Calculated properties

We ran RPBE//r²SCAN+rVV10 on the reaction Cl(g) → Cl(surface) on (010) face of orthorhombic NiSi (Pnma, b shortest), initially bare, with chlorine adsorbed at an areal density of 7.1 atoms nm⁻² (1.13 nm² cell) (remark: not checked against measurements; a rebuilt layer, which a real surface needn't reach; the starting surface has a lower form) and found that its mean reaction energy (from zero up to this coverage) is -2.90 eV.
When the reaction N(surface) + 3/2 F2(g) → 3 F(surface) + 1/2 N2(g) on initially clean β-Si3N4(10-10) with 6.0 N/nm² replaced by F (3 F per N) (1.32 nm² cell) is calculated with rev-vdW-DF2//r²SCAN+rVV10 (remark: not checked against measurements; a rebuilt layer, which a real surface needn't reach), the mean reaction energy (from zero up to this coverage) is -12.01 eV.
We ran rev-vdW-DF2//r²SCAN+rVV10 on the reaction HBr(g) → Br(surface) + 1/2 H2(g) on initially bare Cu(111), after adsorbing 1.5 Br per nm² (0.66 nm² cell) (remark: r2SCAN+rVV10 missed its lab check) and found that its mean reaction energy (from zero up to this coverage) is -1.35 eV.
When the reaction OH(surface) + 1/2 Br2(g) → Br(surface) + 1/2 O2(g) + 1/2 H2(g) on surface-hydroxylated hexagonal La2O3(0001) with a rearranged, OH-bearing structure, after replacement of 2.5 × 10¹⁴ OH/cm² with Br (1.20 nm² cell) is calculated with rev-vdW-DF2//r²SCAN+rVV10 (remark: not checked against measurements; a rebuilt layer, which a real surface needn't reach), the mean reaction energy (from zero up to this coverage) is 0.86 eV.
We ran r²SCAN+rVV10 on the reaction HF(g) → HF(surface, split or whole) on initially bare MgO(100), after adsorbing 5.7 HF per nm² (1.41 nm² cell) (remark: not checked against measurements; a rebuilt layer, which a real surface needn't reach) and found that its mean reaction energy (from zero up to this coverage) is -1.98 eV and its mean reaction energy (from 2.8 per nm² up to this coverage) is -2.35 eV.
When the reaction I(g) → I(surface) on I/Ir(111) with 7.9 I atoms nm⁻² adsorbed on the originally clean surface (0.76 nm² cell) is calculated with r²SCAN+rVV10 (remark: this method missed its lab check), the mean reaction energy (from zero up to this coverage) is -2.55 eV.
We ran r²SCAN+rVV10 on the reaction O(surface) + F2(g) → 2 F(surface) + 1/2 O2(g) on initially bare (110) surface of rutile TiO2 after exchanging 0.9 oxygen atoms per square nanometer for 2 fluorine atoms apiece (1.15 nm² cell) (remark: not checked against measurements; a rebuilt layer, which a real surface needn't reach; sensitive to the slab's thickness) and found that its mean reaction energy (from zero up to this coverage) is -5.20 eV.
When the reaction F(g) → F(surface) on initially bare Al(111), after adsorbing 29.0 F per nm² (0.83 nm² cell) is calculated with rev-vdW-DF2//r²SCAN+rVV10 (remark: r2SCAN+rVV10 missed its lab check; a rebuilt layer, which a real surface needn't reach), the mean reaction energy (from zero up to this coverage) is -5.86 eV.